First-principles data

Calculations on the gas-phase Cp protonolysis CpRh(CH2=CHCH=CH2) + HCl → Rh(CH2CHCHCH2)Cl + CpH with PBE0-D3(BJ)//ωB97X-D3(BJ) (remark: the same calculation in ωB97M-V missed its lab check on transition metals' reaction enthalpies) yield a ΔH of reaction at 298 K of 93.4 kJ/mol.